DFT results

rev-vdW-DF2 run on TiSnS2Se2 (space group C2/m) (remark: doubtful: it relaxed to a cell whose proportions differ from the given one's by over 8%) finished: electronic density of states near the Fermi level (within about 0.4 eV) = 0.369 states/eV per atom
HISS run on Ti6Al2N (space group P-3m1) finished: electronic density of states near the Fermi level (within about 0.4 eV) = 0.581 states/eV per atom
r²SCAN run on Zr3N2 (space group C2/m), substitutional Ti impurity at the Zr site (site 1 of 2), 1 out of 21 finished: electronic density of states near the Fermi level (within about 0.4 eV) = 0.448 states/eV per atom
r²SCAN+D3(BJ) run on TaNb2WSe8 (space group Imm2) (remark: doubtful: the cell's symmetry or starting geometry may have kept it from a lower structure) finished: electronic density of states near the Fermi level (within about 0.4 eV) = 0.566 states/eV per atom
r²SCAN+SOC run on BiSbAs2 (space group Pm), Sn substituting for As (next to 2 Bi and 4 Sb), 1 in 16 finished: electronic density of states near the Fermi level (within about 0.4 eV) = 0.179 states/eV per atom
MGGAC run on RuCo2Al3 (space group P4/mmm), neutral vacant Co site, 24-atom simulation cell finished: electronic density of states near the Fermi level (within about 0.4 eV) = 0.420 states/eV per atom
LDA run on Nb6WAl (space group Pm-3), Cd substituting for Al, 1 in 4 finished: electronic density of states near the Fermi level (within about 0.4 eV) = 0.872 states/eV per atom
TM run on Hf3SSe3Te2 (space group P3m1) finished: electronic density of states near the Fermi level (within about 0.4 eV) = 0.201 states/eV per atom
r²SCAN+rVV10 run on Sr2NiCu3Si2 (space group P3m1), neutral Si-on-Cu antisite (site 1 of 3), 32-atom cell finished: electronic density of states near the Fermi level (within about 0.4 eV) = 0.386 states/eV per atom
PBEsol run on La2Rh4AlGe3 (space group P-4m2), neutral Rh vacancy (site 3 of 3), 30-atom cell finished: electronic density of states near the Fermi level (within about 0.4 eV) = 0.610 states/eV per atom
HSE06 run on ScMn4Al8 (space group I4/mmm), neutral vacant Al site (14-fold site), 26-atom simulation cell finished: electronic density of states near the Fermi level (within about 0.4 eV) = 0.377 states/eV per atom, spin polarisation in the vicinity of the Fermi level = -36.79 %, total spin moment per cell = 22.95 μB, largest local spin magnetic moment μ_spin = 3.302 μB
OFR2 run on Ti2IrRh9 (space group P4/mmm), neutral Rh-on-Ir antisite, 48-atom simulation cell finished: electronic density of states near the Fermi level (within about 0.4 eV) = 0.925 states/eV per atom
SOGGA run on Mn6BSi2 (space group P-62m) finished: electronic density of states near the Fermi level (within about 0.4 eV) = 0.947 states/eV per atom, spin polarisation in the vicinity of the Fermi level = 39.01 %, largest local spin magnetic moment μ_spin = 1.985 μB
HSE06 run on MgRuNiGa (space group F-43m), neutral Ni-on-Ga antisite, 32-atom cell finished: electronic density of states near the Fermi level (within about 0.4 eV) = 0.362 states/eV per atom
r²SCAN run on Ti2InS (space group R-3m), substitutional Hf impurity at the Ti site, 1 out of 14 finished: electronic density of states near the Fermi level (within about 0.4 eV) = 0.786 states/eV per atom
HISS run on TiNiSi4 (space group C2/m), neutral B interstitial defect, 36-atom simulation cell finished: electronic density of states near the Fermi level (within about 0.4 eV) = 0.200 states/eV per atom
LDA run on Ti3In (space group Fm-3m) finished: electronic density of states near the Fermi level (within about 0.4 eV) = 1.610 states/eV per atom, spin polarisation in the vicinity of the Fermi level = -6.27 %, largest local spin magnetic moment μ_spin = 0.858 μB
HSE03 run on Sc2RhPd (space group P4/mmm), substitutional Ni impurity at the Pd site, 1 out of 8 finished: electronic density of states near the Fermi level (within about 0.4 eV) = 0.478 states/eV per atom
r²SCAN run on HfTiGe (space group P4/nmm), neutral vacant Hf site, 24-atom simulation cell finished: electronic density of states near the Fermi level (within about 0.4 eV) = 0.828 states/eV per atom
HSE06 run on orthorhombic LaTiO3 (space group Pnma), H substituting for O (4-fold site), 1 in 24 (remark: doubtful: this method may have relaxed the cell to another structure than the given one) finished: electronic density of states near the Fermi level (within about 0.4 eV) = 0.251 states/eV per atom
LDA run on Mg2Sc2Au3Zn (space group P-4m2) finished: electronic density of states near the Fermi level (within about 0.4 eV) = 0.511 states/eV per atom
r²SCAN run on TaRu6Ga5 (space group Cmmm) finished: electronic density of states near the Fermi level (within about 0.4 eV) = 0.617 states/eV per atom
BLYP run on W3Mo3Ni2 (space group P4mm), neutral vacant Ni site (next to 8 Mo and 4 W), 32-atom simulation cell finished: electronic density of states near the Fermi level (within about 0.4 eV) = 0.885 states/eV per atom
HSE06 run on Sr3Ni4Sb4 (space group I-42m) finished: electronic density of states near the Fermi level (within about 0.4 eV) = 0.392 states/eV per atom
r²SCAN run on Fe9PtNi2 (space group P4/mmm) finished: electronic density of states near the Fermi level (within about 0.4 eV) = 0.674 states/eV per atom, spin polarisation in the vicinity of the Fermi level = -61.29 %, largest local spin magnetic moment μ_spin = 2.970 μB
LDA run on ReO3-type TiF3 finished: electronic density of states near the Fermi level (within about 0.4 eV) = 0.608 states/eV per atom, spin polarisation in the vicinity of the Fermi level = 71.07 %, largest local spin magnetic moment μ_spin = 0.814 μB
r²SCAN+SOC run on V7Sn (space group I4/mmm), substitutional Nb impurity at the vanadium site (8-fold site), 1 out of 28 finished: electronic density of states near the Fermi level (within about 0.4 eV) = 1.108 states/eV per atom
r²SCAN run on Zr6IrTe2 (space group P31m), neutral Ir-on-Te antisite, 27-atom simulation cell finished: electronic density of states near the Fermi level (within about 0.4 eV) = 0.762 states/eV per atom
HSE06 run on Sr4Nb3O10 (space group I4/mmm), neutral vacant Nb site (site 1 of 2), 34-atom simulation cell finished: electronic density of states near the Fermi level (within about 0.4 eV) = 0.037 states/eV per atom
r²SCAN run on Ir5Ge7 (space group I4mm), neutral vacant Ge site (site 1 of 3), 36-atom simulation cell finished: electronic density of states near the Fermi level (within about 0.4 eV) = 0.334 states/eV per atom
HSE06 run on Ti4AgC3 (space group P6_3/mmc), substitutional Cu impurity at the Ag site, x_Cu = 16.7% finished: electronic density of states near the Fermi level (within about 0.4 eV) = 0.317 states/eV per atom
r²SCAN+SOC run on Au4Cu2Li3 (space group C2/m) finished: electronic density of states near the Fermi level (within about 0.4 eV) = 0.249 states/eV per atom